- amorphous SiO2 with 4.1 F per nm², ligand transfer F* + Ga(CH3)3 → CH3* + GaF(CH3)2, which hands CH3 to a top Si atom (originally bonded to 3 O and 1 F), 1.45 nm² cell: transition-state theory on ωB97M-V//r2SCAN+rVV10 with a CCSD(T) cluster correction (remark: r2SCAN+rVV10 missed its lab check on barriers; one patch of a glass that a learned potential made; the surface is metastable, as it has a lower form) log10 of the rate of crossing the barrier in s⁻¹ (from the gas at 1 Torr, per free site, 150 °C) -13.1, log10 of the rate of crossing the barrier in s⁻¹ (from the gas at 1 Torr, per free site, 250 °C) -10.8, log10 of the rate of crossing the barrier in s⁻¹ (from the gas at 1 Torr, per free site, 350 °C) -9.2, log10 of the rate constant of crossing the barrier in s⁻¹ (from the adsorbed state, 150 °C) -8.0, log10 of the rate constant of crossing the barrier in s⁻¹ (from the adsorbed state, 250 °C) -4.5, log10 of the rate constant of crossing the barrier in s⁻¹ (from the adsorbed state, 350 °C) -2.1